According to r²SCAN, LaTa3O6 in P6322 (gap: HSE06, wavelength: 589, thickness: 500) has a calculated E_P at the smallest direct gap of 0.03 eV.
According to r²SCAN, Zn2TiGeN4 in Pc, no. 7 (gap: HSE06, wavelength: 589, thickness: 500) has a calculated E_P at the smallest direct gap of 0.03 eV.
At the r2SCAN+U level, rhodium vanadate (RhVO4) in I4_1md, no. 109 shows a calculated E_P at the smallest direct gap of 0.00 eV, a calculated absorption onset offset E_onset − E_g of 0.46 eV, a birefringence at a wavelength of 589 nm of 0.914 and a refractive index at 589 nm of 2.81.
According to r2SCAN+U, Sc3VO6 in R-3 has a calculated E_P at the smallest direct gap of 0.00 eV, a calculated absorption onset offset E_onset − E_g of 0.21 eV, a birefringence at a wavelength of 589 nm of 0.006 and a refractive index at 589 nm of 2.20.
At the r²SCAN level, Rb6NaYZr2As6 in Ibam shows a calculated E_P at the smallest direct gap of 0.07 eV.
At the r²SCAN level, the thallium magnesium niobium oxide Tl4MgNb2O8 in C2/m, no. 12 shows a calculated E_P at the smallest direct gap of 0.23 eV.
At the r²SCAN level, Bi8SiF6 in C2/c, no. 15 (gap: HSE06, wavelength: 193, thickness: 500) shows a calculated E_P at the smallest direct gap of 0.04 eV.
According to r2SCAN+rVV10, Ge7As7P24 in P-1, no. 2 (gap: HSE06, wavelength: 589, thickness: 500) has a calculated E_P at the smallest direct gap of 0.97 eV.
At the r²SCAN level, TaSiO4 in C2/m, no. 12 shows a calculated E_P at the smallest direct gap of 0.04 eV.
At the r²SCAN level, LiLuMg18Se16S4 in P3m1, no. 156 (gap: G0W0, wavelength: 589, thickness: 500) shows a calculated E_P at the smallest direct gap of 0.02 eV.
According to r²SCAN, the scandium niobium oxide ScNb3O6 in P6_322, no. 182 (gap: HSE06, wavelength: 1550, thickness: 500) has a calculated E_P at the smallest direct gap of 2.72 eV.
According to r²SCAN, the calcium niobium oxide CaNb2O4 in Pbcm, no. 57 has a calculated E_P at the smallest direct gap of 1.47 eV.